Task: estimate the PET-MAD (a learned potential) result for a Σ5(310) grain boundary in Mo with C at interstitial sites 1 and 2 and substitutional S at the expanded site.
Answer: GB segregation energy E_seg per defect -1.18 eV and volume expansion per unit boundary area 1.77 Å